At the optB88-vdW on rev-vdW-DF2 geometries level, an ordered monolayer of the thiol C12H26S (R-SH → RS* + ½ H2, R = dodecyl) on clean copper (100) surface (molecules packed at 4.51 per nm², 2 to a cell) (remark: this kind of calculation missed its lab check; without the metal adatoms that real thiolates bind; such changes were mostly too negative; noisy by about 0.05 eV) shows a work function shift relative to the uncoated surface of -1.87 eV.